{"formula": "SnHfO3", "sg": "R3m", "xc": "LDA", "average electron effective mass [m_0]": 0.37}